First-principles data

wurtzite AlN co-doped with Sr (25% of cation sites) and Hf (25% of cation sites), σ = 0, single SQS configuration, Al<sub>24</sub>Sr<sub>12</sub>Hf<sub>12</sub>N<sub>48</sub>; DFT (PBEsol); static permittivity perpendicular to c (at fixed strain) 12.93; static permittivity along c (at fixed strain) 16.01
hexagonal Ru in P6<sub>3</sub>/mmc, freestanding (0001) thin film (t = 1.71 nm), 8-atomic-layer slab, ordered N adsorption on the top side at a coverage of 7.9 × 10¹⁴ atoms/cm², conduction along [11-20] at 300 K; r2SCAN meta-GGA (remark: not checked against measurements); ballistic conductance per width 25.6 G₀/nm; ballistic conductance per cross-sectional area 1.16 ×10¹⁵ S/m²; ratio to the bulk's ballistic conductance per area 0.797; ratio to the bulk's conductivity (at the same constant relaxation time) 0.550; ratio to the clean film's ballistic conductance (along the same crystal direction) 0.768
Si-terminated NbSi<sub>2</sub>(10-12) surface with one Si atom at 0.4 Å depth replaced by Sb; RPBE on rescaled rev-vdW-DF2 geometries (remark: the same calculation in rev-vdW-DF2 missed its lab check on pure metals); substitution energy (Sb taken from gaseous SbH3 minus 3/2 H2, Si returned to solid Si) -1.66 eV; segregation energy (from the like site 4.1 Å deep, negative if this site is favored) -2.10 eV
vanadium- and nitrogen-doped tetragonal ZrO<sub>2</sub> (space group P42/nmc) with V on 12.5% of the cation sites and N on 6.25% of the anion sites, σ = 0, single SQS configuration, Zr<sub>28</sub>V<sub>4</sub>O<sub>60</sub>N<sub>4</sub>; DFT (PBEsol) (remark: not checked against measurements; the tetragonal cell is distorted, and is tetragonal only on average); shortest edge of the pseudocubic cell 5.046 Å; middle edge of the pseudocubic cell 5.051 Å; longest edge of the pseudocubic cell 5.238 Å
bare Cu(111) versus amorphous TiO2 with 4.1 OH per nm², initial uptake of methoxo(methyl)bis(methylcyclopentadienyl)hafnium with no inhibitor, precursor at 10 Pa; transition-state theory on r²SCAN+rVV10 (no better than guessing on published processes) (remark: this method missed its lab check on sticking probabilities; first steps on ideal surfaces, not a film's selectivity; one patch of a glass that a learned potential made; the limits are for a further step that takes 1 s or no time; this approach missed its lab check on selectivity; uptake on Cu(111) may be too high); lower limit of log10 of the uptake rate on Cu(111) over that on TiO2 (150 °C) -5.3; lower limit of log10 of the uptake rate on Cu(111) over that on TiO2 (250 °C) -5.9; lower limit of log10 of the uptake rate on Cu(111) over that on TiO2 (350 °C) -6.1; upper limit of log10 of the uptake rate on Cu(111) over that on TiO2 (150 °C) -0.1; upper limit of log10 of the uptake rate on Cu(111) over that on TiO2 (250 °C) -0.9; upper limit of log10 of the uptake rate on Cu(111) over that on TiO2 (350 °C) -1.8
gas-phase reaction ZrCp2H2 → ZrCp2H + H; CCSD(T)//PBE0-D3(BJ) (remark: not checked against measurements); bond dissociation enthalpy at 298 K 291.4 kJ/mol
H<sub>2</sub>F<sub>3</sub>⁻ attack on a Ge(SiH<sub>3</sub>)(OH)<sub>2</sub>-SiH<sub>3</sub> cluster representing SiGe with Ge–Si bond rupture in aqueous medium, 1 M etchant, +3 explicit H2O, direct reaction, no adduct formed; ωB97M-V/SMD//B3LYP-D4 (remark: this method missed its lab check; ωB97M-V's barriers for Ge and SiGe are far above those from measured etch rates); Gibbs energy barrier at 25 °C (largest rise from the reactants or any minimum reached first) 136.7 kJ/mol; log10 of the Eyring rate per bond in s⁻¹ (25 °C, 1 mol/L of etchant) -11.2; log10 of the second-order Eyring rate constant per bond in L mol⁻¹ s⁻¹ (25 °C, dilute limit) -11.2
amorphous Si<sub>3</sub>N<sub>4</sub>, surface groups: 4.3 NH<sub>2</sub>/nm² + 4.3 NH/nm², bis(ethylcyclopentadienyl)ruthenium adsorbed on a full inhibitor layer of butylamine (bound by BuNH2 → C4H11N*; 1.7 per nm²), less one molecule per cell,, in-plane cell area 1.16 nm²; transition-state theory on rev-vdW-DF2//r²SCAN+rVV10 (remark: not checked against measurements; one patch of a glass that a learned potential made; the slab has a lower form; with estimated vibrations); Arrhenius activation energy of molecular desorption (250 °C) 0.82 eV; log10 of the rate constant of molecular desorption in s⁻¹ (150 °C) 8.4; log10 of the rate constant of molecular desorption in s⁻¹ (250 °C) 10.3; log10 of the rate constant of molecular desorption in s⁻¹ (350 °C) 11.6
amorphous multicomponent oxide with In, Ga and Zn cations in a mole ratio of 1:3:2, O atom (of those within 4 Å) whose 1s level changes most at interstitial H (charge -1); HSE06 ΔSCF on r²SCAN geometries (remark: not checked against measurements; a learned potential made the glass; without the cell's charged background, about 0.2 eV higher per unit of positive charge; some sites aren't minima in HSE06; some sites include a lasting rearrangement of the glass; most sites probably have a lower form); core-level O 1s binding-energy shift (relative to its element's mean in the defect-free film, mean over 20 sites) -0.25 eV; core-level O 1s binding-energy shift (relative to its element's mean in the defect-free film, lowest of 20 sites) -1.14 eV; core-level O 1s binding-energy shift (relative to its element's mean in the defect-free film, highest of 20 sites) 0.33 eV; core-level O 1s binding-energy shift (relative to its element's mean in the defect-free film, mean over the 7 sites where it's bonded to 2 Ga and 1 Zn) -0.03 eV; core-level O 1s binding-energy shift (relative to its element's mean in the defect-free film, mean over the 4 sites where it's bonded to 1 In, 1 Ga and 1 Zn) -0.60 eV; core-level O 1s binding-energy shift (relative to its element's mean in the defect-free film, mean over the 3 sites where it's bonded to 1 In, 1 Ga and 2 Zn) -0.43 eV
breakdown of Rh(CH<sub>2</sub>CHCH<sub>2</sub>)(CH<sub>2</sub>CHCH) already adsorbed on Al/Rh-terminated RhAl(110) into Rh(CH<sub>2</sub>CHCH<sub>2</sub>)* and CH<sub>2</sub>CHCH*; RPBE//rev-vdW-DF2 (remark: no saddle, as the path falls straight to the products); energy of the proposed path's top above the adsorbed reactant 1.01 eV
amorphous Al2O3 with 7.2 OH per nm², Mo(C6H6)2 adsorbed on a full inhibitor layer of aniline (bound by aniline + OH* → C6H6N* + H2O; 4.5 per nm²), less one molecule per cell,, 1.11 nm² cell; optB88-vdW//r²SCAN+rVV10 (remark: not checked against measurements; a structure isn't fully relaxed; one patch of a glass that a learned potential made; the slab has a lower form); molecular adsorption energy (negative if bound) -0.83 eV
gaseous C2HF5⁺, doublet, cation of: pentafluoroethane; ωB97X-D3(BJ); zero-point energy 0.987 eV; lowest harmonic wavenumber 44 cm-1; highest harmonic wavenumber 3113 cm-1